First-principles data

r²SCAN+rVV10 with HSE06 band edges run on monoclinic arsenic selenide (space group P2_1/c, No. 14), P_As center, occupying the 4e lattice site, which has 3 selenium nearest neighbours at 2.42 Å on average, grown to best favour this defect, with phosphorus and arsenic chemical potentials of -0.14 eV and -0.32 eV measured from their elemental values (remark: not checked against measurements) finished: formation energy E_f of the defect with charge 0 for a Fermi level at the top of the valence band = 0.01 eV, formation energy E_f of the defect with charge -2 for a Fermi level at the top of the valence band = 4.41 eV, formation energy with the Fermi level at midgap = 0.01 eV
r²SCAN with HSE06 band edges run on GeSi3 (space group P-4m2, No. 115), Zn_Ge center, chemically ordered alloy, growth conditions giving the lowest formation energy, Δμ(Zn) = 0 eV, Δμ(Ge) = 0 eV with respect to elemental Zn and Ge (remark: not checked against measurements) finished: formation energy E_f of the defect with charge 0 for a Fermi level at the top of the valence band = 2.30 eV, formation energy E_f of the defect with charge -1 for a Fermi level at the top of the valence band = 2.42 eV, formation energy E_f of the defect with charge -2 for a Fermi level at the top of the valence band = 2.88 eV, formation energy with the Fermi level at midgap = 1.96 eV
r²SCAN with HSE06 band edges + a hydrogenic model with r²SCAN's band mass run on ZnInGaO4 (space group R3m), Hf on In's site, in the growth that favours it most, with chemical potentials relative to the elements of -5.26 eV for Hf and -0.02 eV for In (remark: not checked against measurements) finished: formation energy E_f of the defect with charge 0 for a Fermi level at the top of the valence band = 0.67 eV
r²SCAN+rVV10 with HSE06 band edges run on 2H-tungsten diselenide, Na_i center, best-case growth conditions for incorporation, μ_Na = -1.42 eV with the elemental standard state as zero (remark: a lower state may be missing; not checked against measurements) finished: formation energy E_f of the defect with charge +1 for a Fermi level at the top of the valence band = 0.64 eV, formation energy with the Fermi level at midgap = 1.39 eV
r²SCAN with HSE06 band edges run on wurtzite zinc oxide (space group P6_3mc, No. 186), La_Zn center, growth conditions chosen to minimise the dopant's formation energy, chemical potentials of -4.26 eV (La) and 0 eV (Zn) referenced to the elements (remark: not converged with the cell's size; not checked against measurements) finished: formation energy E_f of the defect with charge +1 for a Fermi level at the top of the valence band = -1.31 eV, formation energy with the Fermi level at midgap = -0.04 eV
r²SCAN with HSE06 band edges + a hydrogenic model with r²SCAN's band mass run on rutile SnO2 (space group P42/mnm), interstitial H, in the growth that favours it most, with chemical potentials relative to the elements of -0.71 eV for H (remark: not checked against measurements) finished: formation energy E_f of the defect with charge 0 for a Fermi level at the top of the valence band = 0.90 eV
r²SCAN with HSE06 band edges run on orthorhombic strontium bismuth tantalate (space group Cmc2_1, No. 36), Sn_Bi center, growth conditions chosen to minimise the dopant's formation energy, chemical potentials of -1.11 eV (Sn) and 0 eV (Bi) referenced to the elements (remark: not checked against measurements) finished: formation energy E_f of the defect with charge +1 for a Fermi level at the top of the valence band = -0.92 eV, formation energy E_f of the defect with charge 0 for a Fermi level at the top of the valence band = 1.69 eV, formation energy E_f of the defect with charge -1 for a Fermi level at the top of the valence band = 3.91 eV, formation energy with the Fermi level at midgap = 0.97 eV
r²SCAN+rVV10 with HSE06 band edges run on trigonal tellurium (space group P3_121, No. 152), I_Te center, growth conditions chosen to minimise the dopant's formation energy, chemical potentials of -1.06 eV (I) and 0 eV (Te) referenced to the elements (remark: an unsure finite-size correction; not checked against measurements) finished: formation energy E_f of the defect with charge +1 for a Fermi level at the top of the valence band = 1.09 eV, formation energy E_f of the defect with charge -1 for a Fermi level at the top of the valence band = 2.60 eV, formation energy with the Fermi level at midgap = 1.40 eV
r²SCAN with HSE06 band edges run on tetragonal germania, Si_O center, growth conditions chosen to minimise the dopant's formation energy, chemical potentials of -3.61 eV (Si) and -2.73 eV (O) referenced to the elements (remark: an unsure finite-size correction; not checked against measurements) finished: formation energy E_f of the defect with charge +4 for a Fermi level at the top of the valence band = -2.41 eV, formation energy E_f of the defect with charge +3 for a Fermi level at the top of the valence band = 0.04 eV
r²SCAN with HSE06 band edges run on Si2CN4 (silicon carbodiimide nitride) (space group Aea2, No. 41), B_C center, for atomic reservoirs at Δμ(B) = -2.75 eV and Δμ(C) = 0 eV, zero being the pure element (remark: the host itself is unstable; the chemical potentials are unsure; not checked against measurements) finished: formation energy E_f of the defect with charge -1 for a Fermi level at the top of the valence band = 4.84 eV, formation energy with the Fermi level at midgap = 1.96 eV
r²SCAN with HSE06 band edges run on 3C-silicon carbide, P_i center, best-case growth conditions for incorporation, μ_P = 0 eV with the elemental standard state as zero (remark: a lower state may be missing; not converged with the cell's size; an unsure finite-size correction; not checked against measurements) finished: formation energy E_f of the defect with charge +4 for a Fermi level at the top of the valence band = 4.42 eV
r²SCAN with HSE06 band edges run on CuAu-I GaAlAs2, Na_Ga center, chemically ordered alloy, growth conditions giving the lowest formation energy, Δμ(Na) = -0.85 eV, Δμ(Ga) = -0.72 eV with respect to elemental Na and Ga (remark: not checked against measurements) finished: formation energy E_f of the defect with charge 0 for a Fermi level at the top of the valence band = 3.15 eV, formation energy E_f of the defect with charge -1 for a Fermi level at the top of the valence band = 3.28 eV, formation energy E_f of the defect with charge -2 for a Fermi level at the top of the valence band = 3.86 eV, formation energy with the Fermi level at midgap = 2.01 eV
r²SCAN+rVV10 with HSE06 band edges run on 2H-WS2 (space group P63/mmc), interstitial Ta, in the growth that favours it most, with chemical potentials relative to the elements of -1.08 eV for Ta (remark: a lower state may be missing; the defect may not keep this charge in a larger cell; not checked against measurements) finished: formation energy E_f of the defect with charge -2 for a Fermi level at the top of the valence band = 9.48 eV
r²SCAN with HSE06 band edges run on cubic calcium fluoride, Zn_Ca center, growth conditions chosen to minimise the dopant's formation energy, chemical potentials of 0 eV (Zn) and -4.92 eV (Ca) referenced to the elements (remark: not checked against measurements) finished: formation energy E_f of the defect with charge 0 for a Fermi level at the top of the valence band = 0.74 eV, formation energy E_f of the defect with charge -1 for a Fermi level at the top of the valence band = 8.49 eV, formation energy E_f of the defect with charge -2 for a Fermi level at the top of the valence band = 16.10 eV, formation energy with the Fermi level at midgap = 0.74 eV
r²SCAN with HSE06 band edges run on rock-salt magnesium oxide, P_i center, best-case growth conditions for incorporation, μ_P = 0 eV with the elemental standard state as zero (remark: a lower state may be missing; not checked against measurements) finished: formation energy E_f of the defect with charge +2 for a Fermi level at the top of the valence band = 3.58 eV, formation energy E_f of the defect with charge 0 for a Fermi level at the top of the valence band = 10.26 eV, formation energy E_f of the defect with charge -1 for a Fermi level at the top of the valence band = 14.27 eV
r²SCAN with HSE06 band edges run on α-silicon nitride, Pt_i center, best-case growth conditions for incorporation, μ_Pt = -0.36 eV with the elemental standard state as zero (remark: a lower state may be missing; an unsure finite-size correction; not checked against measurements) finished: formation energy E_f of the defect with charge +3 for a Fermi level at the top of the valence band = 1.48 eV, formation energy E_f of the defect with charge +2 for a Fermi level at the top of the valence band = 1.30 eV, formation energy E_f of the defect with charge -4 for a Fermi level at the top of the valence band = 25.69 eV